First-principles data

SnSi3 (P3m1) | DFT-PBEsol | density: 3.628 g/cm^3 | nearest-neighbor distance averaged over all atoms: 2.415 Å | lattice parameter a: 4.011 Å | cell parameter along the c axis: 6.665 Å | average Sn-site bond length (4 nearest neighbors): 2.541 Å
PbGe2SiS5 (No. 8) | DFT-PBE | density: 4.341 g/cm^3 | nearest-neighbor distance averaged over all atoms: 2.365 Å | lattice parameter a: 11.97 Å | b: 5.431 Å | cell parameter along the c axis: 8.679 Å | lattice angle β of the conventional cell: 132.9 deg